Computed values

| crystal | symmetry | theory | calculated bandgap [eV] |
|---|---|---|---|
| SrBe3O4 | P-62c, no. 190 | HSE06 | 5.73 |
| Cs2MnTiTe4 | Fddd | HSE06 | 1.36 |